DFT (PBEsol) gives La2Ir2RuNi intermetallic in C2/m, #12 a formation enthalpy of -0.5 eV atom⁻¹. r²SCAN+rVV10 gives a neutral Se vacancy (site 1 of 2) in TiMoSeTe3 in P3m1 (36-atom cell) an average outward displacement of the defect's nearest neighbors of 0.382 Å and a largest displacement magnitude among host-lattice atoms of 1.570 Å. HSE12s predicts that the (100) facet of MnFe7 intermetallic in Cmmm, #65 (6.9 Å thick film) has a theoretical band gap of 0.0 eV. DFT (PBEsol) gives neutral F in an interstitial position (F_i) in Ge2 In1 Na1 O6 in C2/c, #15 (40-atom supercell) a M_tot per cell of 1 Bohr magnetons and a largest on-site spin moment of 0.616 Bohr magnetons. DFT-LDA predicts that an O-on-N substitution (O_N) in titanium gallium nitride Ti4GaN2 in Cmcm, #63 (12.5% O doping) has a N(E) within ~0.4 eV of E_F of 0.497 states/eV per atom. r2SCAN meta-GGA gives the (100) surface of CaGa3Al in I4mm (8.6 Å film) a WF of 4.0 eV. PBE0 predicts that a Sn-on-Ga substitution (Sn_Ga) (site 2 of 2) in Ga2 Mn1 S2 Se2 in P1, #1 (site fraction 1/10) has a theoretical E_LUMO − E_HOMO of 1.436 eV, a M_tot per cell of 24 Bohr magnetons and a largest on-site spin moment of 4.503 Bohr magnetons. r2SCAN meta-GGA gives the (11-20) facet of Ag1 F2 H1 in R-3m, #166 (5.5 Å thick film) an extent of the slab's atomic coordinates along the surface normal of 3.554 Å and a shortest interatomic contact of 1.132 Å. vdW-DF2 predicts that the lead tin mercury selenide PbSn2HgSe4 in P2/m, #10 has a N(E) within ~0.4 eV of E_F of 0.321 states/eV per atom. HSE06 hybrid DFT gives a neutral missing Ga atom (v_Ga) (next to 8 Ga, 2 Sr and 2 Zn) in SrZn3Ga9 intermetallic in P-1, #2 (26-atom supercell, elemental reference states) (remark: doubtful: it includes the strain energy of another functional's geometry) a formation energy of 0.0 eV. DFT (PBEsol) predicts that the iron palladium antimonide FePdSb4 in P2_1/c, #14 has a lattice constant a of 6.267 Å, a unit-cell parameter b of 6.359 Å, a c of 6.396 Å, a mass per unit volume of 8.483 g/cm^3, a ⟨d_NN⟩ of 2.513 Å and a ∠(a, c) of the conventional cell of 94.23 deg. r2SCAN meta-GGA gives a Si-on-Ge substitution (Si_Ge) (site 1 of 3) in lanthanum zinc aluminum germanide La2Zn3AlGe4 in C222, #21 (site fraction 1/12) a substitution energy of 0.2 eV. HSE06 hybrid DFT predicts that a neutral Ni vacancy in TiRuNiAl in F-43m (32-atom cell, from the pure elements) (remark: doubtful: it includes the strain energy of another functional's geometry) has a formation energy of 1.2 eV. r2SCAN meta-GGA predicts that a Ga-on-In substitution (Ga_In) (site 2 of 2) in CoIn intermetallic in P6/mmm, #191 (site fraction 1/18) has a N(E) within ~0.4 eV of E_F of 0.551 states/eV per atom, a spin polarisation near the Fermi level of -50.10 %, a M_tot per cell of 28.72 Bohr magnetons and a largest on-site spin moment of 1.715 Bohr magnetons. r2SCAN meta-GGA gives RuCuZn2 intermetallic in C2/m, #12 a lattice constant a of 4.657 Å, a unit-cell parameter b of 2.689 Å and a c of 8.519 Å. DFT (PBEsol) predicts that Rb2KTa2NbO9 in P3m1 has an elastic stiffness constant C44 of 33.04 GPa, a maximum phonon frequency at Γ (simulation cell) of 860.2 1/cm, a mixing energy relative to Rb2KNb3O9 and Rb2KTa3O9 in the P3m1 structure of 2.191 meV atom⁻¹, a Hill-averaged Poisson ratio of 0.367, a polycrystalline longitudinal sound velocity of 5.315 km/s and a v_t (polycrystal) of 2.435 km/s.